First-principles data

ordered Sn₀.₅Ge₀.₅ (space group Imm2) / LAK / density of electronic states g(E) within roughly 0.2 eV on either side of the Fermi level 0.032 states/eV per atom
LaNi₂Si (space group R-3m) / GGA-PBEsol / density of electronic states g(E) within roughly 0.2 eV on either side of the Fermi level 0.706 states/eV per atom / ⟨v_F⟩ 4.259 10⁵ m/s
Pd3Fe (space group Pm-3m), on the lattice of Ni3Fe / revPBE / density of electronic states g(E) within roughly 0.2 eV on either side of the Fermi level 0.786 states/eV per atom / ⟨v_F⟩ 3.125 10⁵ m/s / spin polarization near E_F -49.77 % / largest local spin magnetic moment μ_spin 2.935 μ_B [measured: unstrained Pd3Fe (Cu3Au type, Pm-3m): ordered moment = 3.1 μB (for Fe, atomically ordered, neutron diffraction)]
PdNiGe2 (space group Pmn21) / rev-vdW-DF2 / density of electronic states g(E) within roughly 0.2 eV on either side of the Fermi level 0.323 states/eV per atom
NbWSe₃Te (space group P3m1), +2% (0001) biaxial strain / vdW-DF / density of electronic states g(E) within roughly 0.2 eV on either side of the Fermi level 0.540 states/eV per atom
InAl5 (space group P2/m), +1.2% uniaxial strain along [001] / GGA-PBE (remark: doubtful) / density of electronic states g(E) within roughly 0.2 eV on either side of the Fermi level 0.367 states/eV per atom / strain energy E_s 1.030 meV per atom
IrCuAl (space group P3m1) / GGA-PBE / density of electronic states g(E) within roughly 0.2 eV on either side of the Fermi level 0.435 states/eV per atom / ⟨v_F⟩ 5.655 10⁵ m/s
NiPdGeSi (space group Pm), on the lattice of PtPdGeSi / rev-vdW-DF2 / density of electronic states g(E) within roughly 0.2 eV on either side of the Fermi level 0.300 states/eV per atom
Cd (space group P6/mmm) / GGA-PBEsol / density of electronic states g(E) within roughly 0.2 eV on either side of the Fermi level 0.389 states/eV per atom
La2CdSiO6 (space group P4/mmm) / GGA-PBEsol (remark: doubtful) / density of electronic states g(E) within roughly 0.2 eV on either side of the Fermi level 0.073 states/eV per atom
TaVW2 (space group Pmmm) / r²SCAN / density of electronic states g(E) within roughly 0.2 eV on either side of the Fermi level 0.898 states/eV per atom / ⟨v_F⟩ 4.994 10⁵ m/s
SnCd₄SeTe₄ (space group R3m), lattice parameters set to SnPb₄SeTe₄ values / DFT-LDA / density of electronic states g(E) within roughly 0.2 eV on either side of the Fermi level 0.183 states/eV per atom
PtSi (space group P6₃mc) / GGA-PBEsol / density of electronic states g(E) within roughly 0.2 eV on either side of the Fermi level 0.318 states/eV per atom / Hill shear modulus 5.64 GPa / E_Hill 16.63 GPa / ΔE (vs. Pnma phase) 377.1 meV per atom
fluorite PrO2 (space group Fm-3m), at 4 GPa / PBEsol+U / density of electronic states g(E) within roughly 0.2 eV on either side of the Fermi level 1.244 states/eV per atom / ⟨v_F⟩ 1.178 10⁵ m/s / spin polarization near E_F 100 % / largest local spin magnetic moment μ_spin 1.350 μ_B [measured: PrO2 (Fm-3m) at ambient pressure: ordered moment = 0.6 μB (for Pr, low temperature, approximate value)]
RuPd (space group R-3m) / GGA-PBE / density of electronic states g(E) within roughly 0.2 eV on either side of the Fermi level 1.439 states/eV per atom / ⟨v_F⟩ 3.793 10⁵ m/s / ΔE (vs. P4/mmm phase) -44.73 meV per atom
CdMnTe₂ (space group P-3m1) / r²SCAN / density of electronic states g(E) within roughly 0.2 eV on either side of the Fermi level 0.075 states/eV per atom / spin polarization near E_F 89.58 % / largest local spin magnetic moment μ_spin 4.313 μ_B
ordered VS₀.₅Se₁.₅ (space group P3m1) / GGA-PBE / density of electronic states g(E) within roughly 0.2 eV on either side of the Fermi level 0.340 states/eV per atom / spin polarization near E_F -30.24 % / largest local spin magnetic moment μ_spin 1.196 μ_B
V₃Mn₃Sn₂ (space group Amm2), -1.6% (001) biaxial strain / GGA-PBEsol / density of electronic states g(E) within roughly 0.2 eV on either side of the Fermi level 0.903 states/eV per atom / spin polarization near E_F 28.01 % / largest local spin magnetic moment μ_spin 1.422 μ_B / strain energy E_s 5.415 meV per atom / mean biaxial stress (tension positive) -3.803 GPa
Ti₂CN (space group Pmmn), under uniaxial strain of +0.8% in the [010] direction / GGA-PBEsol / density of electronic states g(E) within roughly 0.2 eV on either side of the Fermi level 0.289 states/eV per atom / strain energy E_s 0.997 meV per atom / stress along the uniaxial loading direction (positive for tension) 4.316 GPa
NbVW₂ (space group P2/m), under uniaxial strain of +1.2% in the [010] direction / SCAN / density of electronic states g(E) within roughly 0.2 eV on either side of the Fermi level 0.785 states/eV per atom / ⟨v_F⟩ 4.854 10⁵ m/s
WTe2, sheet, -1.5% biaxial strain in its plane / GGA-PBE / density of electronic states g(E) within roughly 0.2 eV on either side of the Fermi level 0.166 states/eV per atom / strain energy E_s 7.095 meV per atom / mean in-plane stress (σ_xx + σ_yy)/2 (negative in compression) -2.071 N/m
ordered CrP₀.₅As₀.₅ (space group Pmn2₁), uniaxial [010] strain of +3%, laterally clamped / GGA-PBE / density of electronic states g(E) within roughly 0.2 eV on either side of the Fermi level 0.931 states/eV per atom / largest local spin magnetic moment μ_spin 1.018 μ_B / stress along the uniaxial loading direction (positive for tension) 6.746 GPa
H₂InTiO₄ (space group Pm) / GGA-PBE / density of electronic states g(E) within roughly 0.2 eV on either side of the Fermi level 0.381 states/eV per atom / spin polarization near E_F 92.15 % / largest local spin magnetic moment μ_spin 0.796 μ_B
L11 PtCu, uniaxial [0001] strain of +2%, laterally clamped / LDA (VWN) / density of electronic states g(E) within roughly 0.2 eV on either side of the Fermi level 0.440 states/eV per atom / ⟨v_F⟩ 7.383 10⁵ m/s
TaSnPtS₆ (space group P3m1), at a pressure of 1 GPa / GGA-PBEsol / density of electronic states g(E) within roughly 0.2 eV on either side of the Fermi level 0.232 states/eV per atom
CoNiAl₂ (space group P4/mmm) / LAK / density of electronic states g(E) within roughly 0.2 eV on either side of the Fermi level 0.362 states/eV per atom / ⟨v_F⟩ 6.314 10⁵ m/s / spin polarization near E_F 3.35 % / largest local spin magnetic moment μ_spin 0.933 μ_B
ordered CdSe₀.₅Te₀.₅ (space group R-3m), lattice parameters set to Sn₂SeTe values / GGA-PBE / density of electronic states g(E) within roughly 0.2 eV on either side of the Fermi level 0.376 states/eV per atom / ⟨v_F⟩ 3.678 10⁵ m/s
Sr₂SnNbO₆ (space group P4/mmm) / GGA-PBE / density of electronic states g(E) within roughly 0.2 eV on either side of the Fermi level 0.314 states/eV per atom
TaW₄ (space group Fmmm) / WC / density of electronic states g(E) within roughly 0.2 eV on either side of the Fermi level 0.395 states/eV per atom
B2 HfOs, -2% (111) biaxial strain / r²SCAN / density of electronic states g(E) within roughly 0.2 eV on either side of the Fermi level 0.132 states/eV per atom
ordered Ta₀.₆Nb₀.₄C (space group Cm), under uniaxial strain of +1% in the [001] direction / optB88-vdW / density of electronic states g(E) within roughly 0.2 eV on either side of the Fermi level 0.799 states/eV per atom
VMoSe3Te, sheet / WC / density of electronic states g(E) within roughly 0.2 eV on either side of the Fermi level 0.710 states/eV per atom